Computed values

With DFT (r2SCAN), we obtain for the Sr-Ag-Zn-Al compound Sr2AgZn4Al3 (P-4m2) an absorption cross section per unit volume of a small sphere in water from 400 to 700 nm of 21 μm²/μm³ and an absorption cross section per unit volume of a small sphere in water from 700 to 1350 nm of 5.0 μm²/μm³.
With DFT (r2SCAN), we obtain for the V-Mn-Fe compound VMnFe (P3m1) an absorption cross section per unit volume of a small sphere in water from 400 to 700 nm of 10 μm²/μm³ and an absorption cross section per unit volume of a small sphere in water from 700 to 1350 nm of 4.0 μm²/μm³.
With DFT (r2SCAN), we obtain for the Ca-Ag-Zn compound Ca5Ag2Zn (I4/mcm) an absorption cross section per unit volume of a small sphere in water from 400 to 700 nm of 52 μm²/μm³ and an absorption cross section per unit volume of a small sphere in water from 700 to 1350 nm of 4.4 μm²/μm³.
Calculations on Fe4Zn (Fmmm) with DFT (r2SCAN) yield an absorption cross section per unit volume of a small sphere in water from 400 to 700 nm of 18 μm²/μm³ and an absorption cross section per unit volume of a small sphere in water from 700 to 1350 nm of 5.6 μm²/μm³.
With DFT (r2SCAN), we obtain for Zr4Ir2In5 (P2/m) an absorption cross section per unit volume of a small sphere in water from 400 to 700 nm of 14 μm²/μm³ and an absorption cross section per unit volume of a small sphere in water from 700 to 1350 nm of 4.4 μm²/μm³.
With DFT (r2SCAN), we obtain for Y3Mg3RhCuGa (P-6) an absorption cross section per unit volume of a small sphere in water from 400 to 700 nm of 20 μm²/μm³ and an absorption cross section per unit volume of a small sphere in water from 700 to 1350 nm of 5.3 μm²/μm³.
Calculations on the Cr-Ni compound CrNi5 (P-62m) with DFT (r2SCAN) yield an absorption cross section per unit volume of a small sphere in water from 400 to 700 nm of 14 μm²/μm³ and an absorption cross section per unit volume of a small sphere in water from 700 to 1350 nm of 3.0 μm²/μm³.
With DFT (r2SCAN), we obtain for the Sc-Co-Ru compound Sc5CoRu4 (P4/mmm) an absorption cross section per unit volume of a small sphere in water from 400 to 700 nm of 14 μm²/μm³ and an absorption cross section per unit volume of a small sphere in water from 700 to 1350 nm of 9.2 μm²/μm³.
Calculations on Ag2AuSiS4 (I-42m) with DFT (r2SCAN) yield an absorption cross section per unit volume of a small sphere in water from 400 to 700 nm of 5.4 μm²/μm³ and an absorption cross section per unit volume of a small sphere in water from 700 to 1350 nm of 12 μm²/μm³.
With DFT (r2SCAN), we obtain for the Y-Rh-Pt compound YRh2Pt (R-3m) an absorption cross section per unit volume of a small sphere in water from 400 to 700 nm of 13 μm²/μm³ and an absorption cross section per unit volume of a small sphere in water from 700 to 1350 nm of 3.5 μm²/μm³.
With DFT (r2SCAN), we obtain for Pd5Si (palladium silicide) (Cmcm) an absorption cross section per unit volume of a small sphere in water from 400 to 700 nm of 19 μm²/μm³ and an absorption cross section per unit volume of a small sphere in water from 700 to 1350 nm of 4.3 μm²/μm³.
With DFT (r2SCAN), we obtain for the Mg-Cu-Ga compound MgCuGa (Imma) an absorption cross section per unit volume of a small sphere in water from 400 to 700 nm of 10 μm²/μm³ and an absorption cross section per unit volume of a small sphere in water from 700 to 1350 nm of 2.6 μm²/μm³.
With DFT (r2SCAN), we obtain for CaPtSb (P-6m2) an absorption cross section per unit volume of a small sphere in water from 400 to 700 nm of 19 μm²/μm³ and an absorption cross section per unit volume of a small sphere in water from 700 to 1350 nm of 13 μm²/μm³.
Calculations on the Nb-In compound Nb3In (P4/mmm) with DFT (r2SCAN) yield an absorption cross section per unit volume of a small sphere in water from 400 to 700 nm of 12 μm²/μm³ and an absorption cross section per unit volume of a small sphere in water from 700 to 1350 nm of 3.6 μm²/μm³.
With DFT (r2SCAN), we obtain for Sr3Ag2Si4 (strontium silver silicide) (C2/m) an absorption cross section per unit volume of a small sphere in water from 400 to 700 nm of 14 μm²/μm³ and an absorption cross section per unit volume of a small sphere in water from 700 to 1350 nm of 7.4 μm²/μm³.
With DFT (r2SCAN), we obtain for Y2Zn2Te (yttrium zinc telluride) (P-6m2) an absorption cross section per unit volume of a small sphere in water from 400 to 700 nm of 16 μm²/μm³ and an absorption cross section per unit volume of a small sphere in water from 700 to 1350 nm of 12 μm²/μm³.
Calculations on the Ca-Pd-Al compound CaPdAl5 (P4/mmm) with DFT (r2SCAN) yield an absorption cross section per unit volume of a small sphere in water from 400 to 700 nm of 13 μm²/μm³ and an absorption cross section per unit volume of a small sphere in water from 700 to 1350 nm of 4.9 μm²/μm³.
Calculations on Fe2Ga3 (P-3m1) with DFT (r2SCAN) yield an absorption cross section per unit volume of a small sphere in water from 400 to 700 nm of 13 μm²/μm³ and an absorption cross section per unit volume of a small sphere in water from 700 to 1350 nm of 4.7 μm²/μm³.
With DFT (r2SCAN), we obtain for La2In3Ge2 (C2/m) an absorption cross section per unit volume of a small sphere in water from 400 to 700 nm of 14 μm²/μm³ and an absorption cross section per unit volume of a small sphere in water from 700 to 1350 nm of 4.3 μm²/μm³.
With DFT (r2SCAN), we obtain for Ag9ZnAl2 (P4/mmm) an absorption cross section per unit volume of a small sphere in water from 400 to 700 nm of 25 μm²/μm³ and an absorption cross section per unit volume of a small sphere in water from 700 to 1350 nm of 1.5 μm²/μm³.
Calculations on the Sc-Ru-Rh-Al compound ScRuRhAl (F-43m) with DFT (r2SCAN) yield an absorption cross section per unit volume of a small sphere in water from 400 to 700 nm of 16 μm²/μm³ and an absorption cross section per unit volume of a small sphere in water from 700 to 1350 nm of 8.1 μm²/μm³.
With DFT (r2SCAN), we obtain for CrGeON (P4/mmm) an absorption cross section per unit volume of a small sphere in water from 400 to 700 nm of 33 μm²/μm³ and an absorption cross section per unit volume of a small sphere in water from 700 to 1350 nm of 4.0 μm²/μm³.
Calculations on the Y-Pd-Al compound Y3PdAl2 (P4/mmm) with DFT (r2SCAN) yield an absorption cross section per unit volume of a small sphere in water from 400 to 700 nm of 16 μm²/μm³ and an absorption cross section per unit volume of a small sphere in water from 700 to 1350 nm of 4.8 μm²/μm³.
With DFT (r2SCAN), we obtain for Mg2Rh3As (magnesium rhodium arsenide) (R-3m) an absorption cross section per unit volume of a small sphere in water from 400 to 700 nm of 17 μm²/μm³ and an absorption cross section per unit volume of a small sphere in water from 700 to 1350 nm of 4.5 μm²/μm³.
Calculations on Cu6ZnIn (P-6m2) with DFT (r2SCAN) yield an absorption cross section per unit volume of a small sphere in water from 400 to 700 nm of 28 μm²/μm³ and an absorption cross section per unit volume of a small sphere in water from 700 to 1350 nm of 1.4 μm²/μm³.
Calculations on the Ca-Cu-Al compound CaCu2Al3 (Cmcm) with DFT (r2SCAN) yield an absorption cross section per unit volume of a small sphere in water from 400 to 700 nm of 11 μm²/μm³ and an absorption cross section per unit volume of a small sphere in water from 700 to 1350 nm of 3.6 μm²/μm³.
With r2SCAN+rVV10, we obtain for ZnSnSb2 (zinc tin antimonide) (P-4m2) an absorption cross section per unit volume of a small sphere in water from 400 to 700 nm of 6.9 μm²/μm³ and an absorption cross section per unit volume of a small sphere in water from 700 to 1350 nm of 2.6 μm²/μm³.
Calculations on the Mg-Ni-Pd-In compound MgNiPdIn (F-43m) with DFT (r2SCAN) yield an absorption cross section per unit volume of a small sphere in water from 400 to 700 nm of 25 μm²/μm³ and an absorption cross section per unit volume of a small sphere in water from 700 to 1350 nm of 7.3 μm²/μm³.
With r2SCAN+rVV10, we obtain for LaYSbTe (R3m) an absorption cross section per unit volume of a small sphere in water from 400 to 700 nm of 11 μm²/μm³ and an absorption cross section per unit volume of a small sphere in water from 700 to 1350 nm of 16 μm²/μm³.
With DFT (r2SCAN), we obtain for Zr5ZnAl4 (P4/mmm) an absorption cross section per unit volume of a small sphere in water from 400 to 700 nm of 15 μm²/μm³ and an absorption cross section per unit volume of a small sphere in water from 700 to 1350 nm of 6.7 μm²/μm³.
Calculations on Zr3Ni (P4/mmm) with DFT (r2SCAN) yield an absorption cross section per unit volume of a small sphere in water from 400 to 700 nm of 15 μm²/μm³ and an absorption cross section per unit volume of a small sphere in water from 700 to 1350 nm of 3.5 μm²/μm³.
Calculations on La2NiZn7 (P-4m2) with DFT (r2SCAN) yield an absorption cross section per unit volume of a small sphere in water from 400 to 700 nm of 21 μm²/μm³ and an absorption cross section per unit volume of a small sphere in water from 700 to 1350 nm of 4.8 μm²/μm³.